Computed values

When Au2Bi2SnSb (Pmm2) is calculated with WC, the N(E) within ~0.4 eV of E_F is 0.349 states/eV per atom.
When NiAs-type MnSb (AFM stacking of FM (0001) layers) is calculated with GGA-PBEsol, the N(E) within ~0.4 eV of E_F is 0.902 states/eV per atom and the highest spin magnetic moment among all atomic sites is 3.300 Bohr magnetons. As measured, MnSb (NiAs type, P63/mmc) has an ordered moment of 3.3 μB (powder, for Mn, 293 K, magnetic form factor extrapolated to zero scattering vector, neutron diffraction).